Simulation summary

SevenNet-0+D3(BJ) (machine-learned potential) gives Zn₆SeTe₅ (C2) a bulk modulus of 50 GPa.